Calculated properties

Compound & Space group & Case & Method & Median speed of the phonons responsible for heat conduction along the easiest heat-flow direction [km s⁻¹] & Median τ of heat-carrying phonons along the κ$_{max}$ direction [ps] \\
\hline
BiSc3S6 & P21/m & at 300 K & r2SCAN meta-GGA & 1.6 & 2.4 \\